Q: What does PBEsol + Landauer transport give for O-decorated Σ3 (112)[11̄0] coherent twin boundary of bcc Mo (interstitial site, solute coverage 8.22 atoms/nm²) (remark: the same calculation in r2SCAN missed its lab check on pure metals' clean boundaries; may not be converged)?
A: The specific resistance added to the clean boundary's is 0.496 fΩ m², the specific resistance is 1.14 fΩ m², the mean electron reflection probability is 58.7 % and the Landauer conductance per area is 0.5124 ×10¹⁵ S/m².

Task: estimate the DD-PBE0 result for a single F-for-O substitution in an amorphous oxide with cation composition In:Ga:Zn = 3:2:1 (for EF at the conduction band minimum and ½F₂ and ½O₂ reservoirs, at the oxygen site formerly bound to gallium at 1.98 and 2.11 Å and indium at 2.12 and 2.19 Å) (remark: a learned potential made the glass; not checked against measurements; one site in one model).
Answer: formation energy (charge +1) -0.53 eV and formation energy (charge -1) 0.74 eV

Q: What does rev-vdW-DF2 give for the reaction of adsorbed NH₃ with adsorbed Cl to form adsorbed NH₂ and adsorbed HCl on the Al-terminated (110) facet of Al₃Ta?
A: The N-H distance in the transition state (breaking bond) is 1.77 Å, the H-Cl distance in the transition state (forming bond) is 1.38 Å, the magnitude of the transition state's imaginary frequency (rigid slab) is 245 cm-1, the net Bader charge on the adsorbate in the transition state is -0.88 e and the zero-point correction to the forward barrier is -0.14 eV.

Task: estimate the r²SCAN+rVV10//rev-vdW-DF2 result for the reaction RhCp(CO)2* + O* → Rh(cyclo[CCHCHCHCH])(CO)2* + OH* on Rh(211) (remark: this method puts whole depositions too far uphill; a bond is so stretched that an adsorbate may be little more than its pieces; the slab's lower magnetic state isn't used).
Answer: reaction energy (each species adsorbed separately) -0.05 eV

Q: What does transition-state theory on r²SCAN+rVV10 give for the reaction O-H* + Ru(dmbd)(CO)3 → O-Ru(CO)3(dmbd·H)* (Ru(dmbd)(CO)3 = tricarbonyl(2,3-dimethylbutadiene)ruthenium) on amorphous HfO₂ surface bearing 6.7 OH groups per nm² (1.19 nm² surface unit cell, gas-phase pressure of 10 Pa) (remark: this method missed its lab check on sticking probabilities; a lower path may exist; one patch of a glass that a learned potential made; with estimated vibrations)?
A: The log10 of the prefactor of the reaction from the adsorbed state in s⁻¹ (250 °C) is 13.2 and the log10 of the rate constant of the reaction from the adsorbed state in s⁻¹ (250 °C) is -3.6.

Q: What does r²SCAN with semicore states give for an In atom (bonded to 5 O at 2.09 to 2.19 Å) in In₂O₃ in the amorphous phase (quenched sample no. 3, free of defects) (remark: such values missed their lab check, which had only other elements; a learned potential made the glass)?
A: The quadrupole coupling C_Q of ¹¹⁵In is 152 MHz.

Q: What does rev-vdW-DF2 give for Mo(PF3)4 adsorbed on Mo/Si-terminated tetragonal MoSi2(110)?
A: The shortest bond from adsorbate Mo to surface Si is 2.55 Å, the shortest bond from adsorbate Mo to surface Mo is 3.16 Å, the shortest bond from adsorbate F to surface Mo is 2.53 Å, the longest Mo-P bond length within the adsorbate is 2.35 Å and the longest F-P bond length within the adsorbate is 1.65 Å.

Q: What does rev-vdW-DF2 give for one Au atom on a substrate-free 1H-TaS₂ single layer with an isolated S vacancy in the upper atomic plane of S (in its adsorbed configuration, reached from the upper face) (remark: the same calculation in r2SCAN+rVV10 missed its lab check)?
A: The height above the sheet's mid-plane is 1.75 Å.

Task: estimate the r²SCAN result for an O atom (bonded to 1 In, 1 Ga and 1 Zn at 1.88 to 2.14 Å) in amorphous In-Ga-Zn-O (In:Ga:Zn = 4:1:1) (quenched sample no. 2, free of defects) (remark: such values missed their lab check; a learned potential made the glass).
Answer: quadrupole coupling C_Q of ¹⁷O 3.88 MHz and field-gradient asymmetry η 0.31

Task: estimate the transition-state theory on optB88-vdW//r²SCAN+rVV10 result for (dimethylamino)dimethyl(3,3,3-trifluoropropyl)silane adsorbed on clean copper (111) surface (0.88 nm² surface unit cell, gas-phase pressure of 10 Pa) (remark: not checked against measurements; crowded by its periodic images).
Answer: log10 of the equilibrium fractional coverage by the intact molecule, ignoring reactions (250 °C) -5.9

Q: What does r²SCAN give for amorphous Ni₅₀Zr₅₀ with one Ni atom replaced by Mo (site-averaged) (remark: not checked against measurements; a learned potential made the glass; only 2 sites gave a value)?
A: The substitution energy (against bulk Mo and bulk Ni) is 1.48 eV.

Q: What does r²SCAN with half a core hole give for an O atom (neighbours Ga at 1.83 Å (which has 5 O), Zn at 2.03 Å (4 O), In at 2.14 Å (6 O), In at 2.25 Å (5 O); 3.19 Å from the defect) at an O vacancy (charge 0; the missing O was bonded to 2 In and 1 Ga; nearest metals Ga at 1.6 Å, In at 1.8 Å, In at 2.4 Å, Ga at 3.3 Å and Zn at 3.4 Å) in amorphous InGaZnO4 (cooled at 3 K/ps) (1 eV broadening, energy scale calibrated to ZnO's measured peak) (remark: such values missed their lab check; a learned potential made the glass)?
A: The onset of the O K-edge absorption (where the cross-section reaches 0.25 Mb) is 532.15 eV, the centroid of the O K-edge absorption (over 528 to 548 eV) is 539.08 eV, the peak energy of the O K-edge absorption (1st of 2 peaks) is 535.3 eV and the peak energy of the O K-edge absorption (2nd of 2 peaks) is 540.1 eV.

Task: estimate the r²SCAN result for a stack of amorphous SiO₂ between Mo(110) electrodes with 1.8 extra O atoms/nm² (heterointerface 2) (remark: one small model of the interface).
Answer: areal density of Mo-O bonds from electrode to oxide 16.0 per nm², mean length of Mo-O bonds from electrode to oxide 2.23 Å, areal density of Mo-Si bonds from electrode to oxide 3.6 per nm² and mean length of Mo-Si bonds from electrode to oxide 2.73 Å

Q: What does DFT-LDA give for wurtzite-structure ZnO with 16.7% of its cation sites occupied by Mg (Zn₄₀Mg₈O₄₈ SQS (one configuration), (0001) film strained biaxially by +3%, homogeneous +P to -P or reverse switching through the layered hexagonal structure)?
A: The spontaneous polarization (half the charge switched along c) is 72.6 μC/cm².

Q: What does RPBE give for Pt(111)-supported Ru2 cluster (most stable configuration found, no reaction with the surface) (remark: the same calculation in r2SCAN+rVV10 missed its lab check; its magnetic state differs between methods)?
A: The binding energy per atom against isolated adatoms (positive if bound) is 0.25 eV, the energy to detach one atom as an isolated adatom is 0.50 eV, the energy per atom relative to the bulk metal is 1.66 eV and the binding energy per atom against free atoms (positive if bound) is 4.32 eV.

Q: What does HISS give for F on O's site in amorphous In-Ga-Zn oxide (In:Ga:Zn = 1:4:1) (at an O site originally bonded to Ga at 1.82 Å, Ga at 1.83 Å, Zn at 2.02 Å, Fermi level at the conduction band minimum, against ½F2 and ½O2) (remark: a learned potential made the glass; not checked against measurements; one site in one model)?
A: The formation energy (charge +1) is 0.56 eV.

Q: What does HSE give for Au on Si's site in GeSi3 in P-4m2 (an ordered alloy, on the 2g site with 2 Si + 2 Ge neighbours at a mean 2.38 Å) (remark: spin-orbit coupling matters here, and is left out; less sure for a partly filled d or f shell; this method missed its lab check)?
A: The transition level above valence band (+1/0) is 0.21 eV, the transition level below conduction band (+1/0) is 0.72 eV, the transition level above valence band (0/-1) is 0.58 eV and the transition level below conduction band (0/-1) is 0.35 eV.

Task: estimate the rev-vdW-DF2 on r²SCAN+rVV10 geometries result for one Mo atom on free-standing monolayer h-BN with a single B vacancy (remark: the same calculation in r2SCAN+rVV10 missed its lab check).
Answer: binding energy (at its deepest site, against the free atom, positive if bound) 9.77 eV, energy relative to the free atom (at the transition state for passing through) -7.68 eV, energy relative to an adatom on the pristine sheet (at its deepest site) -9.51 eV and energy relative to an adatom on the pristine sheet (at the transition state for passing through) -7.42 eV

Q: What does BEEF-vdW on rev-vdW-DF2 geometries give for an ordered monolayer of the aminosilane C6H17NSi (O-H* + R-SiMe2(NMe2) → O-SiMe2R* + HNMe2, R = ethyl) on α-SiO₂(0001) (quartz) bearing 9.7 geminal Si-OH groups per nm² (remark: not checked against measurements; a small difference, which magnifies errors)?
A: The reaction energy per added molecule (on going from 1.95 to 2.44 per nm², negative if favourable) is -0.7 eV and the reaction energy per added molecule (on going from 2.44 to 3.25 per nm², negative if favourable) is 1.7 eV.

Task: estimate the RPBE result for Si at the Σ3 (112)[1-10] symmetric tilt grain boundary in fcc Ir (one solute atom per 0.72 nm²) (remark: only its sign in r2SCAN was checked against measurements).
Answer: Rice-Wang change in the work of separation per solute atom (negative if embrittling) (solute left where the cleavage finds it) -0.48 eV

Q: What does BEEF-vdW on rescaled rev-vdW-DF2 geometries give for W_Si in RhSi(011) (MnP type, Si termination, depth 1.4 Å) (lattice parameters b < a < c) (remark: the same calculation in rev-vdW-DF2 missed its lab check on pure metals; a whole plane shifted sideways, so it may depend on the slab's size)?
A: The substitution energy (W taken from solid W, Si returned to solid Si) is 3.27 eV.

Task: estimate the r²SCAN result for an O atom (bonded to 4 In; 3.49 Å from the defect) at an O vacancy holding one H (charge -1; as H on metal; the missing O was bonded to 3 In and 1 Ga; nearest metals Ga at 1.4 Å, In at 2.0 Å, In at 2.5 Å, In at 3.6 Å and Ga at 3.9 Å) in amorphous In-Ga-Zn-O (In:Ga:Zn = 3:1:1) (remark: not checked against measurements; a learned potential made the glass; metals trap two of the electrons, and in HSE06 such forms are almost never as stable as charge +1; without the cell's charged background, about 0.2 eV higher per unit of positive charge; with the core hole its sign may differ).
Answer: initial-state O 1s binding-energy shift (relative to its element's mean in the defect-free film) -0.46 eV and initial-state O 1s binding-energy shift (relative to the same atom without the defect) 0.03 eV

Task: estimate the r²SCAN+rVV10 result for the reaction B-N + H2 → B-H + H-N of one molecule with one B-N bond in a-BN with sp² hybridization (for cleavage of one 1.51 Å bond chosen for its low transition- and final-state energies, with attack on B bound to 3 N and the leaving N bridging 3 B at 105° and 135° to the cleaved bond) (remark: not checked against measurements; the glass is a bond-switching model).
Answer: energy of the molecule beside the bond before it reacts (relative to the free gas and the empty glass) 0.09 eV

Task: estimate the HSE result for rhodium on the silicon site in disilicon dinitride oxide in Cmc2₁, No. 36 (using elemental reference phases for the atomic chemical potentials) (remark: a hybrid suits this metal reservoir poorly; not checked against measurements).
Answer: formation energy with Fermi level at valence band top (charge -3) 19.98 eV and formation energy with Fermi level at valence band top (charge -4) 25.90 eV

Task: estimate the r²SCAN result for a hydrogen interstitial defect in cubic boron arsenide (lowest-energy configuration for each charge state) (remark: not checked against measurements).
Answer: lowest principal value of the elastic dipole (positive if it expands the crystal) (charge +1, Fermi level at the valence band top) 4.2 eV, middle principal value of the elastic dipole (positive if it expands the crystal) (charge +1, Fermi level at the valence band top) 4.3 eV and highest principal value of the elastic dipole (positive if it expands the crystal) (charge +1, Fermi level at the valence band top) 13.4 eV

Task: estimate the scalar-relativistic ωB97M-V result for a free pair of neutral lithium and chlorine atoms (lowest state found, referenced to the free atoms) (remark: not checked against measurements).
Answer: interaction energy (1.2 Å apart) 6.270 eV, interaction energy (1.3 Å apart) 2.306 eV, interaction energy (1.4 Å apart) -0.421 eV and interaction energy (1.5 Å apart) -2.249 eV

Task: estimate the r²SCAN+rVV10 result for HF adsorbed on bare TiC(100) (coverage 0.82 per nm², reacted: split into F (on Ti) and H (on C), 1 F-H bond opened) (remark: this method missed its lab check; other products may be lower).
Answer: reactive adsorption energy from the gas (negative if exothermic) -1.71 eV

Task: estimate the r²SCAN + T-matrix and Boltzmann transport result for Re on Al's site in wurtzite AlN in P63mc (neutral, 1e20 defects/cm³) (remark: this method missed its lab check).
Answer: mean phonon-defect scattering rate (2 THz) 9.9 ns⁻¹, mean phonon-defect scattering rate (3 THz) 340 ns⁻¹, mean phonon-defect scattering rate (4 THz) 430 ns⁻¹, mean phonon-defect scattering rate (6 THz) 170 ns⁻¹, mean phonon-defect scattering rate (8 THz) 110 ns⁻¹ and mean phonon-defect scattering rate (12 THz) 110 ns⁻¹

Q: What does RPBE on rescaled r²SCAN geometries give for a self-supporting film (orientation (110), thickness 2.32 nm) of ruthenium aluminide in Pm3̄m, No. 221 (11 monolayers, 300 K, transport along [001]) (remark: not checked against measurements; functionals differ widely on its moments)?
A: The ballistic conductance per width is 34.4 G₀/nm, the ballistic conductance per cross-sectional area is 1.13 ×10¹⁵ S/m², the ratio to the bulk's ballistic conductance per area is 0.914 and the ratio to the bulk's conductivity (at the same constant relaxation time) is 0.755.

Q: What does LAK on r²SCAN geometries give for an O atom (neighbours Zn at 1.99 Å (which has 4 O), In at 2.13 Å (5 O), In at 2.15 Å (5 O), In at 2.19 Å (5 O); 2.43 Å from the defect) at an O vacancy holding one H (charge +1; as H on metal; the missing O was bonded to 3 In and 1 Zn; nearest metals In at 2.0 Å, In at 2.4 Å, In at 2.5 Å, Zn at 2.9 Å and In at 3.4 Å) in amorphous In-Ga-Zn-O (In:Ga:Zn = 5:1:3) (remark: such values missed their lab check; a learned potential made the glass; the structure isn't a minimum in HSE06; the sign means little, as η is near 1)?
A: The quadrupole coupling C_Q of ¹⁷O is 1.46 MHz and the field-gradient asymmetry η is 0.76.

Q: What does r²SCAN give for an O atom (bonded to 2 In and 1 Ga; 2.89 Å from the defect) at an O vacancy (charge +2; the missing O was bonded to 3 In and 1 Ga; nearest metals Ga at 2.2 Å, In at 2.3 Å, In at 2.4 Å, In at 2.5 Å and Zn at 3.2 Å) in amorphous In-Ga-Zn-O (In:Ga:Zn = 3:1:2) (remark: such values missed their lab check; a learned potential made the glass)?
A: The quadrupole coupling C_Q of ¹⁷O is 3.83 MHz and the field-gradient asymmetry η is 0.53.

Q: What does r²SCAN+rVV10 give for a shorted capacitor of tetragonal (P4mm) PbZr0.5Ti0.5O3 (001) between Cu(001) electrodes (17 cation planes thick, ending in (Zr,Ti)O2, ordered alloy, fcc Cu strained to fit the film, abrupt single-domain model) (remark: not checked against measurements)?
A: The out-of-plane electric field in the film (negative if it opposes the polarization) is -3.2 MV/cm.